DFT results

monoclinic HfZrCN in #6, periodic 2/2 multilayer | DFT-PBEsol | average distance between N and its 6 nearest neighbours: 2.296 Å | average distance between C and its 6 nearest neighbours: 2.292 Å
bcc tungsten | DFT-PBE | average DOS within approximately ±0.4 eV of the Fermi level: 0.470 states/eV per atom